Task: estimate the ωB97M-V//ωB97X-D3(BJ) result for the product complex of the gas-phase reaction Zr(N(CH3)2)4 + SiH3NHSiH3 → Zr(N(SiH3)2)(N(CH3)2)3 + HN(CH3)2 (singlet; second reactant: a molecular model of an imide bridge; surface modeled: silicon nitride) (remark: not checked against measurements).
Answer: enthalpy change from the free reactants at 298 K -103.7 kJ mol⁻¹

Q: What does ωB97M-V//ωB97X-D3(BJ) give for an intermediate of the gas-phase ligand exchange Cu(iPr-amd) + Al(CH3)2Cl → CuCl + Al(iPr-amd)(CH3)2 (singlet, with both the old and the new bonds; iPr-amd: N,N'-diisopropylacetamidinate) (remark: not checked against measurements)?
A: The enthalpy change from the free reactants at 298 K is -243.4 kJ mol⁻¹.

Q: What does ωB97M-V//ωB97X-D3(BJ) give for the reactant complex of the gas-phase reaction Si(CH3)3(OCH3) + Si(O)(OSiH3)2 → Si(CH3)3(OSi(OCH3)(OSiH3)2) (singlet; second reactant: a molecular model of a silanone, which is an Si=O; surface modeled: silica) (remark: not checked against measurements)?
A: The enthalpy change from the free reactants at 298 K is -142.9 kJ mol⁻¹.

Q: What does PW6B95-D3(BJ)//ωB97X-D3(BJ) give for the gas-phase adduct of Rh(CH2CHCH2)(CO) with CH3CH2I preceding oxidative addition to form Rh(CH2CHCH2)(C2H5)I(CO) (spin singlet) (remark: not checked against measurements)?
A: The enthalpy change from the free reactants at 298 K is -98.8 kJ mol⁻¹.

Task: estimate the PW6B95-D3(BJ)//ωB97X-D3(BJ) result for a ligand-exchange intermediate for HfI4(g) + AlCl3(g) → HfClI3(g) + AlCl2I(g) (singlet state, after bond formation but before bond cleavage) (remark: not checked against measurements).
Answer: enthalpy change from the free reactants at 298 K -105.7 kJ mol⁻¹

Q: What does PBE0-D3(BJ)//ωB97X-D3(BJ) give for an intermediate of the gas-phase ligand exchange MoO2Br2 + Al(N(CH3)2)3 → MoO2(N(CH3)2)Br + Al(N(CH3)2)2Br (singlet state, after bond formation but before bond cleavage) (remark: not checked against measurements)?
A: The enthalpy change from the free reactants at 298 K is -129.5 kJ mol⁻¹.

Task: estimate the PBE0-D3(BJ)//ωB97X-D3(BJ) result for the product complex of the gas-phase ligand exchange RhCl(CO)2 + Al(N(CH3)2)3 → Rh(N(CH3)2)(CO)2 + Al(N(CH3)2)2Cl (spin singlet) (remark: not checked against measurements).
Answer: enthalpy change from the free reactants at 298 K -288.7 kJ mol⁻¹

Task: estimate the r²SCAN-D4//ωB97X-D3(BJ) result for the reactant-side complex (MoOF4 + HOSiH2OSiH2OH → MoO(OSiH2OSiH2OH)F3 + HF, gas phase) (singlet; path: proton relay through the neighboring OH; second reactant: a molecular model of a pair of neighbouring silanols; surface modeled: silica) (remark: not checked against measurements).
Answer: enthalpy change from the free reactants at 298 K -75.7 kJ mol⁻¹

Q: What does PW6B95-D3(BJ)//ωB97X-D3(BJ) give for an intermediate of the gas-phase protolysis TiBr4 + N2H4 → Ti(NH2NH)Br3 + HBr (singlet, whose only reacting bonds are the old H-N and the new Ti-N) (remark: not checked against measurements)?
A: The enthalpy change from the free reactants at 298 K is -1.0 kJ mol⁻¹.

Task: estimate the PW6B95-D3(BJ)//ωB97X-D3(BJ) result for the reactant complex of the gas-phase reaction SiCl3(CH2CH2CH3) + Si(NH2)(OSiH3)3 → Si(OSiH3)3(NHSiCl2(CH2CH2CH3)) + HCl (singlet; second reactant: a molecular model of an amino group on oxide; surface modeled: silicon oxynitride) (remark: not checked against measurements).
Answer: enthalpy change from the free reactants at 298 K -27.9 kJ mol⁻¹

Q: What does PBE0-D3(BJ)//ωB97X-D3(BJ) give for the pre-reaction complex of the gas-phase reaction Si(OCH3)3(CH2CH2CH3) + Si(OH)(OSiH3)3 → Si(OCH3)2(CH2CH2CH3)(OSi(OSiH3)3) + CH3OH (singlet; second reactant: a molecular model of a lone silanol; surface modeled: silica) (remark: not checked against measurements)?
A: The enthalpy change from the free reactants at 298 K is -52.3 kJ mol⁻¹.

Task: estimate the PW6B95-D3(BJ)//ωB97X-D3(BJ) result for the post-reactive complex for Ir(CH2CHCH2)(CO)3 + Si2H6 → Ir(SiH3)(CO)3 + SiH3CH2CHCH2 (silylation, gas phase) (spin singlet) (remark: not checked against measurements).
Answer: enthalpy change from the free reactants at 298 K -95.9 kJ mol⁻¹

Q: What does ωB97M-V//ωB97X-D3(BJ) give for an intermediate of the gas-phase oxidative addition Ru(acac)2(CO) + H2 → RuH2(acac)2(CO) (singlet, with both the old and the new bonds; acac: acetylacetonate) (remark: not checked against measurements)?
A: The enthalpy change from the free reactants at 298 K is -55.2 kJ mol⁻¹.

Q: What does PW6B95-D3(BJ)//ωB97X-D3(BJ) give for the reactant complex of the gas-phase oxidative addition MoCl4 + Si2H6 → Mo(SiH3)2Cl4 (triplet) (remark: not checked against measurements)?
A: The enthalpy change from the free reactants at 298 K is -18.0 kJ mol⁻¹.

Task: estimate the PBE0-D3(BJ)//ωB97X-D3(BJ) result for the pre-reactive complex in the gas-phase insertion reaction of NbCl5 with SiH2 to give Nb(SiH2Cl)Cl4 (spin singlet) (remark: not checked against measurements).
Answer: enthalpy change from the free reactants at 298 K -125.9 kJ mol⁻¹

Task: estimate the PW6B95-D3(BJ)//ωB97X-D3(BJ) result for a ligand-exchange intermediate for Co(CH2CHCH2)(CO)3(g) + AlCl3(g) → CoCl(CO)3(g) + Al(CH2CHCH2)Cl2(g) (singlet state, after bond formation but before bond cleavage) (remark: not checked against measurements).
Answer: enthalpy change from the free reactants at 298 K -37.4 kJ mol⁻¹